{"compound": "atomic F adsorbed on amorphous HfO2 with 6.7 OH per nm²", "system": "coverage 0.84 per nm²", "method": "rev-vdW-DF2//r²SCAN+rVV10", "remark": "not checked against measurements; one small patch, and a learned potential made the glass", "adsorption energy E_ads (negative = exothermic) [eV]": -3.08, "E_ads (vs. ½ F2) [eV]": -1.91}
{"compound": "atomic O adsorbed on 4H-SiC(0001), with one OH on each top Si atom", "system": "surface concentration 1.02E14 cm-2", "method": "RPBE-D3//r²SCAN+rVV10", "remark": "not checked against measurements; an idealized termination; at best metastable, as a reacted form is lower in r2SCAN+rVV10", "adsorption energy E_ads (negative = exothermic) [eV]": -0.51, "E_ads (vs. ½ O2) [eV]": 2.38}
{"compound": "Al(CH3CH(CH2)CH3)3 adsorbed on Al/Ni-terminated NiAl(110) precovered with 1.8 (Cp) per nm²", "system": "surface cell area 1.64 nm²", "method": "optB88-vdW//rev-vdW-DF2", "remark": "the same calculation in rev-vdW-DF2 missed its lab check on clean surfaces; an adsorbed state may be short-lived", "E_ads (negative if bound) [eV]": -1.37}
{"compound": "RhCp(CO)2 adsorbed on Rh(111) precovered with 1.9 (Cp) per nm²", "system": "surface cell area 1.57 nm²", "method": "rev-vdW-DF2", "remark": "this method missed its lab check on clean surfaces", "E_ads (negative if bound) [eV]": -3.16}
{"compound": "C6H6* on O-precovered Mo(110), 10.7 O nm⁻²", "system": "surface cell area 1.12 nm²", "method": "r²SCAN+rVV10//rev-vdW-DF2", "remark": "the same calculation in rev-vdW-DF2 missed its lab check on clean surfaces; the layer rearranges into a higher form than its reference, and a lower one may exist; the layer has a lower arrangement that the search missed", "E_ads (negative if bound) [eV]": -1.91, "change in adsorption energy relative to the clean surface (positive = weaker binding) [eV]": 0.89}
{"compound": "(benzene)(1,3-cyclohexadiene)ruthenium adsorbed on hydroxylated monoclinic ZrO2(-111), with 4.5 bridging OH per nm²", "system": "coverage 0.75 × 10¹⁴ cm⁻², molecular state", "method": "ωB97M-V//r²SCAN+rVV10", "remark": "not checked against measurements", "adsorption energy E_ads (negative = exothermic) [eV]": -1.06}
{"compound": "RuCp2 adsorbed on bare MgO(100)", "system": "coverage 0.71 × 10¹⁴ cm⁻², molecular state", "method": "RPBE-D3//r²SCAN+rVV10", "remark": "not checked against measurements", "adsorption energy E_ads (negative = exothermic) [eV]": -0.83}
{"compound": "acetic acid (CH3COOH) on pristine Cu2O(111)", "system": "coverage 0.81 × 10¹⁴ cm⁻², molecular state", "method": "ωB97M-V//r²SCAN+rVV10", "adsorption energy E_ads (negative = exothermic) [eV]": -1.71}
{"compound": "(CH3)3CNH2 adsorbed on the Ir(111) surface", "method": "rev-vdW-DF2", "remark": "this method missed its lab check", "E_ads (negative if bound) [eV]": -1.57, "ΔE_form with CH4, NH3 and H2 gases as the energy reference [eV]": 1.03}
{"compound": "InCp adsorbed on fluorinated bixbyite In2O3(111), with 10.1 F per nm²", "system": "coverage 0.56 × 10¹⁴ cm⁻², molecular state", "method": "r²SCAN+rVV10", "remark": "not checked against measurements; one of several forms of this termination; a bond of the surface opens", "adsorption energy E_ads (negative = exothermic) [eV]": -1.54}
{"compound": "SiH2Cl2 adsorbed on α-cristobalite SiO2(101) with 2.4 OSiMe3 and 2.4 OH per nm²", "system": "coverage 0.61 per nm², intact", "method": "RPBE-D3//r²SCAN+rVV10", "remark": "not checked against measurements; distant slab atoms move, so it may depend on the cell's size; one of several forms of this termination", "adsorption energy E_ads (negative = exothermic) [eV]": -0.35}
{"compound": "BCl3 adsorbed on bare α-Al2O3(0001)", "system": "coverage 0.73 per nm², intact", "method": "HSE06-D3//r²SCAN+rVV10", "remark": "not checked against measurements; at best metastable, as a reacted form is lower in r2SCAN+rVV10; a bond of the surface opens", "adsorption energy E_ads (negative = exothermic) [eV]": -2.13}
{"compound": "SiH2Cl2 adsorbed on Si(100)-(2×1), with one Cl on each dimer atom", "system": "coverage 0.85 per nm², intact", "method": "ωB97M-V//r²SCAN+rVV10", "remark": "not checked against measurements", "adsorption energy E_ads (negative = exothermic) [eV]": -0.28}
{"compound": "Ta(NMe2)5 adsorbed on bare InP(110)", "system": "coverage 0.68 per nm², intact", "method": "HSE06-D3//r²SCAN+rVV10", "remark": "the same calculation in r2SCAN+rVV10 missed its lab check", "adsorption energy E_ads (negative = exothermic) [eV]": -1.67}
{"compound": "cyclo[CH2CH2CH2CH2CH2CH2] surface species on tungsten (110)", "method": "RPBE//rev-vdW-DF2", "remark": "the same calculation in rev-vdW-DF2 missed its lab check", "E_ads (negative if bound) [eV]": 0.36, "formation energy referenced to gas-phase CH4 and H2 [eV]": 5.07}
{"compound": "MoCl5 on β-Mo2N(001) with both Mo and N atoms in the terminating layer", "method": "rev-vdW-DF2", "remark": "this method missed its lab check", "E_ads (negative if bound) [eV]": -6.74, "ΔEf (vs. Mo(s), HCl(g), H2(g)) [eV]": -7.41}